Within DFT-r2SCAN, orthorhombic Sc₄SbS₂ [Cmcm, orthorhombic] is found to have an electrons per atom (filled shells, Sc 3d) of 2.0, a band centre from the Fermi level (filled shells, Sc 3d) of -2.42 eV, an electrons per atom (filled shells, Sb 5s) of 1.6, a band centre from the Fermi level (filled shells, Sb 5s) of -10.10 eV, an electrons per atom (filled shells, Sb 5p) of 4.0 and a band centre from the Fermi level (filled shells, Sb 5p) of -3.24 eV.

La2AgZn3Al4 [P-4m2] was studied in DFT-r2SCAN, where its electrons per atom (filled shells, La 5d) equals 2.5, its band centre from the Fermi level (filled shells, La 5d) equals -1.98 eV, its electrons per atom (filled shells, La 4f) equals 0.1, its band centre from the Fermi level (filled shells, La 4f) equals -1.53 eV, its electrons per atom (filled shells, Ag 4d) equals 9.7 and its band centre from the Fermi level (filled shells, Ag 4d) equals -5.43 eV.

Within r²SCAN+rVV10, triclinic C₁₃H₉NO₆ [P1̄, triclinic] is found to have an electrons per atom (filled shells, N 2p) of 1.9 and a band centre from the valence band top (filled shells, N 2p) of -8.01 eV.

tetragonal Zr₂NiCu₃Si₄ (zirconium nickel copper silicide) [P4̄m2, tetragonal] was studied in DFT-r2SCAN, where its electrons per atom (filled shells, Si 3p) equals 3.2 and its band centre from the Fermi level (filled shells, Si 3p) equals -4.38 eV.

orthorhombic TlCeHgTe₃ (thallium cerium mercury telluride) [Cmcm, orthorhombic] was studied in r²SCAN+rVV10, where its electrons per atom (filled shells, Tl 6s) equals 1.9, its band centre from the valence band top (filled shells, Tl 6s) equals -5.21 eV, its electrons per atom (filled shells, Tl 6p) equals 1.1, its electrons per atom (filled shells, Ce 5d) equals 1.9, its electrons per atom (filled shells, Ce 4f) equals 1.3 and its band centre from the valence band top (filled shells, Ce 4f) equals -0.14 eV.

K8(H6TeO6)(P8O24)·2H2O [P-1] was studied in DFT-r2SCAN, where its electrons per atom (filled shells, K 3p) equals 6.0, its band centre from the valence band top (filled shells, K 3p) equals -10.51 eV, its electrons per atom (filled shells, H 1s) equals 0.3, its band centre from the valence band top (filled shells, H 1s) equals -6.10 eV, its electrons per atom (filled shells, P 3p) equals 1.2 and its band centre from the valence band top (filled shells, P 3p) equals -5.20 eV.

La3Cu2Ga9 [Immm] was studied in DFT-r2SCAN, where its electrons per atom (filled shells, La 5d) equals 2.3, its band centre from the Fermi level (filled shells, La 5d) equals -2.53 eV, its electrons per atom (filled shells, La 4f) equals 0.2, its band centre from the Fermi level (filled shells, La 4f) equals -1.82 eV, its electrons per atom (filled shells, Cu 3d) equals 9.7 and its band centre from the Fermi level (filled shells, Cu 3d) equals -3.31 eV.

Within DFT-r2SCAN, CoIrAs6 [C2/m] is found to have an electrons per atom (filled shells, Co 3d) of 7.9, a band centre from the Fermi level (filled shells, Co 3d) of -2.50 eV, an electrons per atom (filled shells, Ir 5d) of 7.9, a band centre from the Fermi level (filled shells, Ir 5d) of -3.81 eV, an electrons per atom (filled shells, As 4s) of 1.7 and a band centre from the Fermi level (filled shells, As 4s) of -11.68 eV.

CoNi2Cu2 [P-3m1] was studied in DFT-r2SCAN, where its electrons per atom (filled shells, Co 3d) equals 7.7, its band centre from the Fermi level (filled shells, Co 3d) equals -3.00 eV, its electrons per atom (filled shells, Ni 3d) equals 8.8, its band centre from the Fermi level (filled shells, Ni 3d) equals -2.21 eV, its electrons per atom (filled shells, Cu 3d) equals 9.8 and its band centre from the Fermi level (filled shells, Cu 3d) equals -3.10 eV.

Within DFT-r2SCAN, monoclinic HfRh₃Si₂ (hafnium rhodium silicide) [C2/m, monoclinic] is found to have an electrons per atom (filled shells, Hf 5d) of 2.8, a band centre from the Fermi level (filled shells, Hf 5d) of -2.73 eV, an electrons per atom (filled shells, Rh 4d) of 8.4, a band centre from the Fermi level (filled shells, Rh 4d) of -3.18 eV, an electrons per atom (filled shells, Si 3p) of 2.8 and a band centre from the Fermi level (filled shells, Si 3p) of -4.20 eV.

Within DFT-r2SCAN, cubic Mn₂₂NiC₆ (manganese nickel carbide) [Fm3̄m, cubic] is found to have an electrons per atom (filled shells, Mn 3d) of 5.7, a band centre from the Fermi level (filled shells, Mn 3d) of -2.90 eV, an electrons per atom (filled shells, Ni 3d) of 8.9, a band centre from the Fermi level (filled shells, Ni 3d) of -2.05 eV, an electrons per atom (filled shells, C 2p) of 3.6 and a band centre from the Fermi level (filled shells, C 2p) of -5.27 eV.

Within r²SCAN+rVV10, orthorhombic Cs₂PdWSe₄ (cesium palladium tungsten selenide) [Fddd, orthorhombic] is found to have an electrons per atom (filled shells, Se 4p) of 4.6 and a band centre from the valence band top (filled shells, Se 4p) of -3.10 eV.

triclinic CuAu₃Ga intermetallic [P1̄, triclinic] was studied in DFT-r2SCAN, where its electrons per atom (filled shells, Ga 4p) equals 2.6 and its band centre from the Fermi level (filled shells, Ga 4p) equals -4.37 eV.

ErPdSn [Pnma] was studied in DFT-r2SCAN, where its electrons per atom (filled shells, Sn 5p) equals 3.0 and its band centre from the Fermi level (filled shells, Sn 5p) equals -2.75 eV.

Within DFT-r2SCAN, monoclinic Y₈CoZn₂ intermetallic [C2/m, monoclinic] is found to have an electrons per atom (filled shells, Y 4d) of 2.2, a band centre from the Fermi level (filled shells, Y 4d) of -1.27 eV, an electrons per atom (filled shells, Co 3d) of 7.8, a band centre from the Fermi level (filled shells, Co 3d) of -1.96 eV, an electrons per atom (filled shells, Zn 3d) of 9.9 and a band centre from the Fermi level (filled shells, Zn 3d) of -7.23 eV.

Ba3Rh4Sn16 [I4/mmm] was studied in DFT-r2SCAN, where its electrons per atom (filled shells, Sn 5p) equals 2.6 and its band centre from the Fermi level (filled shells, Sn 5p) equals -3.08 eV.